Calculated properties

[PBEsol ΔSCF on r2SCAN+rVV10 geometries] clean α-Al₂O₃(0001), surface Al atom (bonded to 3 O, and to Cl of the adsorbate; 0.4 Å above the adsorbate-free surface's top heavy atom; one of 3 alike) beside reacted NbCl5 (split into Cl4Nb (on Al and O) and Cl (on Al)), adsorbed at a surface density of 0.73 × 10¹⁴ per cm² (remark: its lab check passed, but had no case like this; other products may be lower): aluminum 2p3/2 core-electron binding energy shift (ΔCEBE) from the same level in the substrate = 0.36 eV